Computed values

PtSe2(0001) deposited on BaMg2P2(0001) was studied in r²SCAN+rVV10, where its shortest interatomic distance across the interface equals 2.82 angstrom and its interface dipole Δ equals 0.910 eV.
AlB2-type YSi2(10-11) deposited on AlN(11-20) was studied in r²SCAN+rVV10 (remark: this method failed a lab check: work of separation), where its W_sep equals 1.46 J/m^2.
Within r²SCAN+rVV10, FeCo(110) deposited on MgO(100), lattice match 2 (remark: this method failed a lab check: work of separation) is found to have a W_sep of 1.01 J/m^2.
Within r²SCAN+rVV10, Mo(110) deposited on MgPdF6(01-12) is found to have a shortest interatomic distance across the interface of 2.05 angstrom and an interface dipole Δ of -3.23 eV.
Within r²SCAN+rVV10, IrO2(100) deposited on SiC2N4(110), lattice match 2 is found to have a shortest interatomic distance across the interface of 1.64 angstrom and an interface dipole Δ of 0.908 eV.
Pm-3m BaMoO3(110) on F-43m InP(110) was studied in r²SCAN+rVV10 (remark: this method failed a lab check: work of separation), where its W_sep equals 1.30 J/m^2.
TiO2(112) [I41/amd]/SrTe(100) was studied in r²SCAN+rVV10 with HSE06 band edges, where its E_v(film) - E_v(substrate) equals -3.06 eV and its E_c(film) - E_c(substrate) equals -1.67 eV.
Within r²SCAN with HSE06 band edges, the Pd2Ge/SiGe(110) interface is found to have a φ_Bn of 0.772 eV and a φ_Bp of 0.262 eV.
Within r²SCAN+rVV10 with HSE06 band edges, Fm-3m Ag(111) on Fm-3m ZrO2(110), fit 2 (remark: this method failed a lab check: a barrier's change between two metals on one substrate) is found to have a φ_Bn of 1.90 eV and a φ_Bp of 3.10 eV.
Within r²SCAN+rVV10 with HSE06 band edges, TbZn(110)/K2PtCl6(110) (remark: this method failed a lab check: a barrier's change between two metals on one substrate; 4f levels left out) is found to have a φ_Bn of 0.328 eV and a φ_Bp of 2.60 eV.
Within r²SCAN+rVV10 with HSE06 band edges, P63/mmc V2AlC(0001) on P-6m2 GaSe(0001) (remark: this method failed a lab check: a barrier's change between two metals on one substrate) is found to have a φ_Bn of 0.727 eV and a φ_Bp of 1.05 eV.
Nd2O2Te(103)/AlP(110) was studied in r²SCAN+rVV10 with HSE06 band edges (remark: 4f levels left out), where its E_v(film) - E_v(substrate) equals 0.559 eV and its E_c(film) - E_c(substrate) equals 0.467 eV.
SrO(100) deposited on CaS(100) was studied in r²SCAN+rVV10, where its W_sep equals 0.454 J/m^2, its shortest interatomic distance across the interface equals 2.31 angstrom and its interface dipole Δ equals -0.757 eV.
δ-NbN(100) deposited on BaO(100) was studied in r²SCAN+rVV10, where its shortest interatomic distance across the interface equals 2.02 angstrom and its interface dipole Δ equals 2.43 eV.
Within r²SCAN+rVV10 with HSE06 band edges, Im-3m Ta(111) on R-3c AlF3(0001), fit 4 (remark: this method failed a lab check: a barrier's change between two metals on one substrate) is found to have a φ_Bn of 3.31 eV and a φ_Bp of 7.44 eV.
Within r²SCAN+rVV10, Al5C3N(0001) deposited on NiO(100) is found to have a W_sep of 1.83 J/m^2, a shortest interatomic distance across the interface of 1.96 angstrom and an interface dipole Δ of 0.213 eV.